Ba4N4V(011) surface (space group P-1) by DFT-r2SCAN -> surface energy 0.35 J/m2
I2O8Pr2Ti3(110) surface (space group Pbcn) by DFT-r2SCAN -> surface energy 0.22 J/m2
La27Pt17W(011) surface (space group P1) by DFT-r2SCAN -> surface energy 0.80 J/m2
AlTa3(110) surface (space group Pm-3n) by r2SCAN+rVV10 -> surface energy 2.73 J/m2
Ag2MgSiTe4(101) surface (space group I-4) by r2SCAN+rVV10 -> surface energy 0.41 J/m2
CNTi6(11-21) surface (space group P-31c) by DFT-r2SCAN -> surface energy 2.36 J/m2
PtZn5Zr(111) surface (space group P4/mmm) by DFT-r2SCAN (remark: perhaps lowered by a distortion) -> surface energy 1.46 J/m2
Bi3Cd5O12 (space group R-3), (01-12) surface by DFT-r2SCAN -> surface energy 0.69 J/m2
BaPd2S4(001) surface (space group P2_1/m) by DFT-r2SCAN (remark: may be polar) -> surface energy 0.67 J/m2
Bi2InO6(11-21) surface (space group P321) by r2SCAN+rVV10 -> surface energy 0.97 J/m2
Cu11In9 (space group P2/m), (011) surface by DFT-r2SCAN -> surface energy 1.08 J/m2
AlNa3P2(110) surface (space group Ibam) by r2SCAN+rVV10 -> surface energy 0.61 J/m2
NiO3Sr(110) surface (space group Pm-3m) by DFT-r2SCAN -> surface energy 0.89 J/m2
La3IrGe2 (space group Pnma), (102) surface by DFT-r2SCAN -> surface energy 0.97 J/m2
N3WY(110) surface (space group C2/c) by DFT-r2SCAN (remark: perhaps lowered by a distortion) -> surface energy 1.36 J/m2
Cr5B6 (space group Cmmm), (151) surface by DFT-r2SCAN -> surface energy 2.78 J/m2
Ge3SiTi4(012) surface (space group P2_1/m) by DFT-PBEsol -> surface energy 1.69 J/m2
Bi4CdGa4S(11-20) surface (space group R3m) by r2SCAN+rVV10 -> surface energy 0.49 J/m2
Sc4Se3S (space group Cmmm), (010) surface by DFT-r2SCAN -> surface energy 0.54 J/m2
AlGaNiO4(001) surface (space group Imma) by DFT-r2SCAN (remark: may be polar) -> surface energy 1.96 J/m2
Hf15WO32 (space group P1), (1-21) surface by DFT-r2SCAN -> surface energy 1.58 J/m2
Be2MgN2(10-11) surface (space group P-3m1) by DFT-r2SCAN -> surface energy 1.22 J/m2
K2MgO4Si(012) surface (space group Pca2_1) by DFT-r2SCAN -> surface energy 0.77 J/m2
BiGa7Gd24O48(021) surface (space group Cm) by DFT-r2SCAN -> surface energy 0.99 J/m2
MnO22Pb18Ti(112) surface (space group I4) by r2SCAN+rVV10 -> surface energy 0.55 J/m2
O12Ti3W2(110) surface (space group Pbcn) by DFT-r2SCAN -> surface energy 0.76 J/m2
NZr2(201) surface (space group P4_2/mnm) by DFT-r2SCAN -> surface energy 2.34 J/m2
Zr3PbC (space group Pm-3m), (100) surface by DFT-r2SCAN -> surface energy 1.28 J/m2
HgS4Zn3(230) surface (space group Pmn2_1) by r2SCAN+rVV10 -> surface energy 0.54 J/m2
BaMg3O4(211) surface (space group Pm-3m) by DFT-r2SCAN (remark: perhaps lowered by a distortion) -> surface energy 0.24 J/m2
WO3 (space group P21/c), (102) surface by DFT-r2SCAN -> surface energy 0.53 J/m2
F48Na8Ni8ScTl7(11-20) surface (space group P312) by DFT-r2SCAN -> surface energy 1.11 J/m2